Simulation summary

According to PBEsol, Ta2O5 (Pbam) has an ε(0) of 13. In the lab, Ta2O5 (phase not stated) shows a static permittivity of 24 (approximate value).
At the PBEsol level, stishovite (SiO2) shows an ε(0) of 11. In experiments on SiO2 (amorphous, fused silica), the static permittivity is 3.78.
According to PBE, CaF2 (Fm-3m) (on the lattice of CdF2) has an ε(0) of 8. In experiments on unstrained CaF2 (fluorite, Fm-3m), the static permittivity is 6.79 (at radio frequency).
According to PBEsol, Y2O2Se (P-3m1) (lattice fixed to that of La2O2Se) has an ε(0) of 25.
According to PBE+D3(BJ), cubic HgF2 (P = 10 GPa) (remark: doubtful) has an ε(0) of 9.
At the PBE level, HfSiO4 (F-43m) (+2% biaxial strain in the (001) plane) shows an ε(0) of 4. In experiments on unstrained HfSiO4 (amorphous), the static permittivity is 15.
At the r2SCAN level, Na3CuBr4 (P-43m) shows an ε(0) of 4.
At the PBEsol level, ZrS2 (Pca21) (+1.5% uniaxial strain along [100], other dimensions held) (remark: doubtful) shows an ε(0) of 26. In experiments on unstrained ZrS2 (CdI2 type, P-3m1), the static permittivity is 34.5 (in the basal plane, 298 K, from oscillator fit to reflectance, infrared reflectance).